PtPd5Co6Fe4 (P-1) by HSE06 -> theoretical energy gap 0.00 eV
SnZnCl6 (R-3) by r2SCAN -> theoretical energy gap 2.40 eV
AlGa2B2As5 (R3m), R3m order with 40% unlike pairs by HSE06 -> theoretical energy gap 0.99 eV
MgZn3C4N8 (R-3m) by DSH -> theoretical energy gap 4.55 eV
CoPd2NbSi4 (Pm), on the lattice of ZrPd2CoSi4 by OFR2 -> theoretical energy gap 0.00 eV
PdPtNiSi3 (P4mm), at 20 GPa by PBEsol -> theoretical energy gap 0.00 eV
layered perovskite Nb2Sr2O7 (Cmc21), -2% uniaxial strain along [100] by HSE06 -> theoretical energy gap 4.33 eV; vs observed: unstrained Nb2Sr2O7 (layered perovskite, Cmc21): band gap = 3.9 eV
K4CuAgSbBi (Cm), +1% uniaxial strain along [001] by ωB97X -> theoretical energy gap 5.26 eV
AuSi4Sb2 (C2/m), +1% biaxial strain in the (001) plane by HISS -> theoretical energy gap 0.00 eV
IrCo3Ge4 (C2/m) by HSE12s -> theoretical energy gap 0.00 eV
GeAs2Te4 (R-3m), +1% biaxial strain in the (0001) plane by HSEsol -> theoretical energy gap 0.39 eV
Ta3VO8 (I-42m) by r2SCAN -> theoretical energy gap 0.00 eV
SiSn (I-4), +1.6% biaxial strain in the (001) plane, other dimensions held by M05-2X -> theoretical energy gap 2.59 eV
Ni4Fe (I4/m) by BEEF-vdW -> theoretical energy gap 0.00 eV
Zn2HgMgTeSe3 (Cm), +3% biaxial strain in the (001) plane by HSE06 -> theoretical energy gap 1.69 eV
ZnCaSr4 (P4/mmm), -1.2% biaxial strain in the (001) plane by WC -> theoretical energy gap 0.00 eV
Mg3HgZn4Te8 (P3m1) by HSE06 -> theoretical energy gap 1.45 eV
TiW2Al5 (P4/mmm) by TASK -> theoretical energy gap 0.00 eV
SiGe5O12 (Cm) by GW (G₀W₀@HSE06) -> theoretical energy gap 7.19 eV
InSe (C2/m), -1.5% biaxial strain in the (100) plane by r²SCANh (remark: doubtful: the step to a band edge, which was taken from another method's bands, may not hold here) -> theoretical energy gap 2.10 eV; vs observed: unstrained InSe (γ, R3m): band gap = 1.25 eV (single crystal, 298 K, PL peak energy, exfoliated multilayer flake about 20 nm thick, photoluminescence)
C4H5N3O2 (P1) by DSH -> theoretical energy gap 5.13 eV
PbRhSrBa (R3m) by PBEsol+DMFT -> theoretical energy gap 0.00 eV
α′-FeCo, +1.6% uniaxial strain along [001] by PBEsol+DMFT -> theoretical energy gap 0.00 eV; vs observed: unstrained FeCo (phase not stated): band gap = 0 eV (metallic, no gap)
NbMnCdZnO6 (P1), spins alternating (001) planes by PBEsol -> theoretical energy gap 0.94 eV